DFT results

According to HSE12, the (010) face of LiCrGe$_2$O$_6$ in C2/c (thickness t = 8.5 Å) has a net spin moment of 0.30 Bohr magnetons per atom.
According to WC, La$_2$ScTiO$_6$ in P2$_1$/c has a net spin moment of 0.10 Bohr magnetons per atom.